{"compound": "trigonal BaRuTeO6", "space_group": "P312", "method": "Boltzmann equation in r2SCAN", "remark": "without scattering by spins", "ratio of the lattice thermal conductivity in r2SCAN at 300 K in the best direction to that in the worst": 1.98, "lattice thermal conductivity in r2SCAN at 300 K in the worst direction [W/(m K)]": 3.26, "mean lattice thermal conductivity at 300 K by the Boltzmann equation in r2SCAN [W/(m K)]": 5.38}
{"compound": "monoclinic Ba3Zn2P4", "space_group": "C2/m", "method": "Boltzmann equation in r2SCAN", "remark": "without scattering by electrons", "ratio of the lattice thermal conductivity in r2SCAN at 300 K in the best direction to that in the worst": 1.44, "lattice thermal conductivity in r2SCAN at 300 K in the worst direction [W/(m K)]": 1.72, "mean lattice thermal conductivity at 300 K by the Boltzmann equation in r2SCAN [W/(m K)]": 2.06}
{"compound": "monoclinic Gd3BiO3", "space_group": "C2/m", "method": "Boltzmann equation in r2SCAN", "remark": "without scattering by spins", "ratio of the lattice thermal conductivity in r2SCAN at 300 K in the best direction to that in the worst": 2.03, "lattice thermal conductivity in r2SCAN at 300 K in the worst direction [W/(m K)]": 1.74, "mean lattice thermal conductivity at 300 K by the Boltzmann equation in r2SCAN [W/(m K)]": 2.49}
{"compound": "Ti4InAlN2", "space_group": "Pmma", "method": "Boltzmann equation in r2SCAN", "remark": "without scattering by electrons; metallic, and in good metals electrons carry most of the heat; the lattice part leaves out scattering by electrons, so may be too high", "ratio of the lattice thermal conductivity in r2SCAN at 300 K in the best direction to that in the worst": 2.47, "lattice thermal conductivity in r2SCAN at 300 K in the worst direction [W/(m K)]": 7.44, "mean lattice thermal conductivity at 300 K by the Boltzmann equation in r2SCAN [W/(m K)]": 11.77}
{"compound": "monoclinic Na3FeO3", "space_group": "P2_1/c", "method": "Boltzmann equation in r2SCAN", "remark": "without scattering by spins", "ratio of the lattice thermal conductivity in r2SCAN at 300 K in the best direction to that in the worst": 1.59, "lattice thermal conductivity in r2SCAN at 300 K in the worst direction [W/(m K)]": 2.32, "mean lattice thermal conductivity at 300 K by the Boltzmann equation in r2SCAN [W/(m K)]": 2.94}
{"compound": "GdScS3", "space_group": "Pnma", "method": "Boltzmann equation in r2SCAN", "remark": "without scattering by spins", "ratio of the lattice thermal conductivity in r2SCAN at 300 K in the best direction to that in the worst": 1.16, "lattice thermal conductivity in r2SCAN at 300 K in the worst direction [W/(m K)]": 2.02, "mean lattice thermal conductivity at 300 K by the Boltzmann equation in r2SCAN [W/(m K)]": 2.14}
{"compound": "monoclinic Rb3MnO3", "space_group": "P2_1/c", "method": "Boltzmann equation in r2SCAN", "remark": "without scattering by spins", "ratio of the lattice thermal conductivity in r2SCAN at 300 K in the best direction to that in the worst": 1.57, "lattice thermal conductivity in r2SCAN at 300 K in the worst direction [W/(m K)]": 0.84, "mean lattice thermal conductivity at 300 K by the Boltzmann equation in r2SCAN [W/(m K)]": 1.03}
{"compound": "orthorhombic LiMnFeO4", "space_group": "Imma", "method": "Boltzmann equation in r2SCAN", "remark": "without scattering by spins", "ratio of the lattice thermal conductivity in r2SCAN at 300 K in the best direction to that in the worst": 1.28, "lattice thermal conductivity in r2SCAN at 300 K in the worst direction [W/(m K)]": 13.29, "mean lattice thermal conductivity at 300 K by the Boltzmann equation in r2SCAN [W/(m K)]": 14.81}
{"compound": "orthorhombic Y3RuO7", "space_group": "C222_1", "method": "Boltzmann equation in r2SCAN", "remark": "without scattering by spins", "ratio of the lattice thermal conductivity in r2SCAN at 300 K in the best direction to that in the worst": 1.79, "lattice thermal conductivity in r2SCAN at 300 K in the worst direction [W/(m K)]": 1.70, "mean lattice thermal conductivity at 300 K by the Boltzmann equation in r2SCAN [W/(m K)]": 2.17}
{"compound": "orthorhombic Ra2IrO5", "space_group": "Pnma", "method": "Boltzmann equation in r2SCAN", "remark": "without scattering by spins", "ratio of the lattice thermal conductivity in r2SCAN at 300 K in the best direction to that in the worst": 2.18, "lattice thermal conductivity in r2SCAN at 300 K in the worst direction [W/(m K)]": 1.08, "mean lattice thermal conductivity at 300 K by the Boltzmann equation in r2SCAN [W/(m K)]": 1.62}
{"compound": "KGdS4", "space_group": "P4/nbm", "method": "Boltzmann equation in r2SCAN", "remark": "without scattering by spins", "ratio of the lattice thermal conductivity in r2SCAN at 300 K in the best direction to that in the worst": 2.71, "lattice thermal conductivity in r2SCAN at 300 K in the worst direction [W/(m K)]": 1.61, "mean lattice thermal conductivity at 300 K by the Boltzmann equation in r2SCAN [W/(m K)]": 3.44}
{"compound": "rhombohedral MnTi3Se6", "space_group": "R-3", "method": "Boltzmann equation in r2SCAN", "remark": "without scattering by electrons or spins", "ratio of the lattice thermal conductivity in r2SCAN at 300 K in the best direction to that in the worst": 2.03, "lattice thermal conductivity in r2SCAN at 300 K in the worst direction [W/(m K)]": 1.53, "mean lattice thermal conductivity at 300 K by the Boltzmann equation in r2SCAN [W/(m K)]": 2.59}
{"compound": "monoclinic Gd5Ru2O12", "space_group": "C2/m", "method": "Boltzmann equation in r2SCAN", "remark": "without scattering by spins", "ratio of the lattice thermal conductivity in r2SCAN at 300 K in the best direction to that in the worst": 1.42, "lattice thermal conductivity in r2SCAN at 300 K in the worst direction [W/(m K)]": 8.10, "mean lattice thermal conductivity at 300 K by the Boltzmann equation in r2SCAN [W/(m K)]": 9.52}
{"compound": "tetragonal SrRuO4", "space_group": "I4_1/a", "method": "Boltzmann equation in r2SCAN", "remark": "without scattering by spins", "ratio of the lattice thermal conductivity in r2SCAN at 300 K in the best direction to that in the worst": 1.15, "lattice thermal conductivity in r2SCAN at 300 K in the worst direction [W/(m K)]": 1.64, "mean lattice thermal conductivity at 300 K by the Boltzmann equation in r2SCAN [W/(m K)]": 1.81}
{"compound": "MgMnTe2", "space_group": "P-4m2", "method": "Boltzmann equation in r2SCAN", "remark": "without scattering by spins", "ratio of the lattice thermal conductivity in r2SCAN at 300 K in the best direction to that in the worst": 1.08, "lattice thermal conductivity in r2SCAN at 300 K in the worst direction [W/(m K)]": 12.2, "mean lattice thermal conductivity at 300 K by the Boltzmann equation in r2SCAN [W/(m K)]": 12.51}
{"compound": "monoclinic Ba6AgO2", "space_group": "C2/c", "method": "Boltzmann equation in r2SCAN", "remark": "without scattering by electrons; metallic, and in good metals electrons carry most of the heat; the lattice part leaves out scattering by electrons, so may be too high", "ratio of the lattice thermal conductivity in r2SCAN at 300 K in the best direction to that in the worst": 1.24, "lattice thermal conductivity in r2SCAN at 300 K in the worst direction [W/(m K)]": 0.45, "mean lattice thermal conductivity at 300 K by the Boltzmann equation in r2SCAN [W/(m K)]": 0.50}
{"compound": "orthorhombic YCrO3", "space_group": "Pnma", "method": "Boltzmann equation in r2SCAN", "remark": "without scattering by spins", "ratio of the lattice thermal conductivity in r2SCAN at 300 K in the best direction to that in the worst": 1.02, "lattice thermal conductivity in r2SCAN at 300 K in the worst direction [W/(m K)]": 9.59, "mean lattice thermal conductivity at 300 K by the Boltzmann equation in r2SCAN [W/(m K)]": 9.66}
{"compound": "hexagonal Y4SnN3", "space_group": "P6_3/mmc", "method": "Boltzmann equation in r2SCAN", "remark": "without scattering by electrons; metallic, and in good metals electrons carry most of the heat; the lattice part leaves out scattering by electrons, so may be too high", "ratio of the lattice thermal conductivity in r2SCAN at 300 K in the best direction to that in the worst": 1.86, "lattice thermal conductivity in r2SCAN at 300 K in the worst direction [W/(m K)]": 5.11, "mean lattice thermal conductivity at 300 K by the Boltzmann equation in r2SCAN [W/(m K)]": 8.04}
{"compound": "monoclinic Gd2Cl3", "space_group": "C2/m", "method": "Boltzmann equation in r2SCAN", "remark": "without scattering by spins", "ratio of the lattice thermal conductivity in r2SCAN at 300 K in the best direction to that in the worst": 4, "lattice thermal conductivity in r2SCAN at 300 K in the worst direction [W/(m K)]": 1.21, "mean lattice thermal conductivity at 300 K by the Boltzmann equation in r2SCAN [W/(m K)]": 2.93}
{"compound": "Gd2MoO6", "space_group": "C2/c", "method": "Boltzmann equation in r2SCAN", "remark": "without scattering by spins", "ratio of the lattice thermal conductivity in r2SCAN at 300 K in the best direction to that in the worst": 1.39, "lattice thermal conductivity in r2SCAN at 300 K in the worst direction [W/(m K)]": 2.30, "mean lattice thermal conductivity at 300 K by the Boltzmann equation in r2SCAN [W/(m K)]": 2.64}
{"compound": "monoclinic Ca6Al2O", "space_group": "C2/m", "method": "Boltzmann equation in r2SCAN", "remark": "without scattering by electrons or spins; metallic, and in good metals electrons carry most of the heat; the lattice part leaves out scattering by electrons, so may be too high", "ratio of the lattice thermal conductivity in r2SCAN at 300 K in the best direction to that in the worst": 1.38, "lattice thermal conductivity in r2SCAN at 300 K in the worst direction [W/(m K)]": 1.52, "mean lattice thermal conductivity at 300 K by the Boltzmann equation in r2SCAN [W/(m K)]": 1.73}